Within MACE-MPA-0 (machine-learned potential), In2Al5N4As3 (space group Cm) (remark: doubtful: it relaxed to a cell whose proportions differ from the given one's by over 8%) is found to have a bulk modulus of 103 GPa.